First-principles data

Formula & Symmetry & Functional & Crystallographic density D$_{x}$ [g/cm3] & Energy relative to competing phases [meV atom⁻¹] \\
\hline
Cu3Co3Te2O12 & I213 & r²SCAN+U & 6.14 & 4 \\